{"formula": "amorphous-phase InGaZnO₄", "case": "Zn atom (bonded to 5 O at 2.05 to 2.22 Å), pristine structure from quench run 6", "xc": "HSE06 on r²SCAN geometries", "remark": "such values missed their lab check; a learned potential made the glass", "⁶⁷Zn quadrupolar coupling constant C_Q [MHz]": 15.7}